First-principles data

1. thortveitite-type Cd2As2O7: HSE06 computed smallest direct gap 4.080 eV
2. 4H-SiC, initial space group P63mc, form 1: rev-vdW-DF2 computed smallest direct gap 3.367 eV; vs lab value: SiC (cubic, F-43m): smallest direct gap = 6.0 eV (300 K)
3. Mo4S5Se3 (space group P3m1, no. 156), +2% equibiaxial strain in (0001): GFN1-xTB (tight binding) (remark: doubtful: it relaxed to a cell whose proportions differ from the given one's by over 8%) computed smallest direct gap 0.240 eV
4. HfGeSiO6 (space group P2, no. 3): PBE computed smallest direct gap 4.478 eV
5. HfZrO4 (space group P21/c): PBE computed smallest direct gap 3.842 eV
6. K3Cd2Cl7 (space group I4/mmm): HSE06 computed smallest direct gap 4.257 eV
7. SnSiO4 (space group C2), +3% biaxial strain in the (010) plane: r²SCAN computed smallest direct gap 3.771 eV
8. half-Heusler YNiBi (space group F-43m): BLYP computed smallest direct gap 0.231 eV
9. Zn2Cd4SeTe5 (space group Pmm2, no. 25), (010) biaxial strain, ε∥ = +2.4%, ε⊥ = 0: LDA computed smallest direct gap 0.296 eV
10. Ga2Al2SbAs3 (space group Fmm2, no. 42), 4 GPa: PBE computed smallest direct gap 0.922 eV
11. cadmium bromide (CdBr2) (space group P-3m1, no. 164): HSE06@PBE computed smallest direct gap 3.890 eV; vs lab value: CdBr2 (R-3m): band gap = 4.5 eV
12. W3MoO12 (space group P4mm), +1.5% biaxial strain in the (001) plane: PBEsol (remark: doubtful: the gap is so narrow that the bands may be crossed or inverted) computed smallest direct gap 0.140 eV
13. HfNiGe (space group F-43m), +2% biaxial strain in the (001) plane, other dimensions held: PBEsol computed smallest direct gap 1.155 eV
14. MgSO (space group R3, no. 146): HSE06@PBE computed smallest direct gap 3.360 eV
15. strontium scandium tantalum oxide (Sr2ScTaO6) (space group C2/c, no. 15): PBEsol computed smallest direct gap 3.467 eV
16. Rb3As5O9 (space group P31m): HSE06@PBE computed smallest direct gap 4.193 eV